Ga,Sc-codoped polar orthorhombic (Pca2_1) ZrO₂ with Ga on 3.12% and Sc on 3.12% of the cation sites and compensating vacancies on 1.56% of the O sites, stress-free, one quasi-random Zr30GaScO63 cell by GGA-PBEsol (remark: not checked against measurements) => lattice parameter a 5.243 angstrom, cell parameter b 5.045 angstrom, cell parameter c 5.072 angstrom
perovskite modification of SrTiO₃, (110) film at -2% biaxial strain, space group Imm2 by GGA-PBEsol (remark: not checked against measurements) => min. optical phonon freq. at Γ (20 atoms/cell, no NAC) 52 cm⁻¹, frequency of the hardest optical Γ mode in the 20-atom cell with no LO-TO correction 843 cm⁻¹